First-principles data

Calculations on Be2Cd2HgSe5 in R3m with DFT-r2SCAN yield a hole effective mass (harmonic mean over directions) of 0.268 m_0.

With SCAN, we obtain for BiAuOSe in P4/nmm (remark: doubtful: the gap is so narrow that the bands may be inverted) a hole effective mass (harmonic mean over directions) of 0.268 m_0.

Calculations on GaCo2LiS4 in I-42m with SCAN+rVV10 (remark: doubtful) yield a hole effective mass (harmonic mean over directions) of 2.558 m_0.

With DFT (LDA), we obtain for Ca6Te2S3Se in C2 a hole effective mass (harmonic mean over directions) of 0.421 m_0.

Calculations on LuCoH6 in R-3m with GAM yield a hole effective mass (harmonic mean over directions) of 0.341 m_0, a Hill shear modulus of 41.95 GPa, a polycrystalline Young's modulus (Hill) of 105.5 GPa, a c11 of 161.2 GPa and a c12 of 45.21 GPa.

With r²SCAN+SOC, we obtain for Zn2Li2Ca3P4 in P-3m1 a hole effective mass (harmonic mean over directions) of 0.310 m_0.

Calculations on SnMg2SiO6 in R3 with vdW-DF2 (remark: doubtful) yield a hole effective mass (harmonic mean over directions) of 2.362 m_0.

With vdW-DF2, we obtain for Cd2Rb3Cl7 in I4/mmm (remark: doubtful) a hole effective mass (harmonic mean over directions) of 2.162 m_0.

Calculations on Te4AsP3Cl4 in P3m1 with r²SCAN+D3(BJ) (remark: doubtful: it relaxed to a cell whose proportions differ from the given one's by over 8%) yield a hole effective mass (harmonic mean over directions) of 0.824 m_0, a frequency of the highest optical mode at Γ in the computed cell of 336.0 cm⁻¹ and an energy relative to the composition-weighted average of TeAsCl and TePCl in their P3m1 forms of -2.225 meV per atom.

With DFT-PBEsol, we obtain for Sn2MgBeP4 in I-42m a hole effective mass (harmonic mean over directions) of 0.215 m_0, a Hill shear modulus of 36.37 GPa, a polycrystalline Young's modulus (Hill) of 93.00 GPa, a c11 of 110.0 GPa and a c12 of 52.90 GPa.

With DFT-r2SCAN, we obtain for Tl3Y2AcTe6 in C2/m a hole effective mass (harmonic mean over directions) of 0.246 m_0 and an energy relative to the composition-weighted average of AcTlTe2 and YTlTe2 in their R-3m forms of 9.552 meV per atom.

Calculations on K3PS3 in R3m with DFT-PBEsol (remark: doubtful) yield a hole effective mass (harmonic mean over directions) of 4.796 m_0.

With DFT-r2SCAN, we obtain for Mg2Pb4TeSSe4 in C2/m a hole effective mass (harmonic mean over directions) of 0.223 m_0.

Calculations on Be2Cs2BrCl5 in Cm with DFT-r2SCAN (remark: doubtful: two programs disagree under PBEsol) yield a hole effective mass (harmonic mean over directions) of 4.563 m_0.

Calculations on magnesium hexafluorotitanate in Fm-3m with mBEEF (remark: doubtful) yield a hole effective mass (harmonic mean over directions) of 3.236 m_0.

With DFT-r2SCAN, we obtain for AuNa2H5 in I4mm a hole effective mass (harmonic mean over directions) of 0.639 m_0.